Within r²SCAN, Al2NP in P3m1, #156 (remark: without LO-TO splitting) is found to have a maximum zone-center phonon frequency (no LO-TO splitting) of 750 cm⁻¹.
Within PET-MAD-S 1.6 (machine-learned potential), Ag2PbTiS2Se2 in C2, #5 (at the lattice parameters of Ag2PbSnS2Se2) is found to have a lowest zone-center optical phonon frequency (negative if imaginary) of 25.57 cm⁻¹.
Ag2CdSiSe4 in I-42m, #121 was studied in SevenNet-l3i5+D3(BJ) (machine-learned potential), where its lowest zone-center optical phonon frequency (negative if imaginary) equals 19.61 cm⁻¹.
Ba2AuCuAl6 in R-3m, #166 was studied in HISS, where its average volume per atom equals 23 A^3/atom.